Task: estimate the PBEsol on HSE06 geometries result for the Si–Sn complex (Si_{i}–Sn_{Si}) in Si-I (charge +1, spin 1/2, about Cs symmetry, nucleus: Si with 4 Si at 2.35 to 2.38 Å, 3.06 Å from the atom with the most spin, mean of 2 alike) (remark: this charge is never the stable one; the isotropic part lacks core polarization).
Answer: isotropic ²⁹Si hyperfine coupling a -12.1 MHz and axial ²⁹Si hyperfine coupling b (A∥ = a + 2b) -1.34 MHz